TiSi (space group Cmmm), +1.5% strain applied along the [001] axis by DFT-PBEsol -> lowest optical phonon at the zone centre (negative if imaginary) 146.7 cm⁻¹